First-principles data

Crystal, Space group, Case, Method, Formation energy E_f [eV]
tetragonal BiLaO2Te, "I4mm, No. 107", "neutral antisite Bi on the La sublattice, 25 atoms per supercell, pure elements as reference", r²SCAN+rVV10, 5.71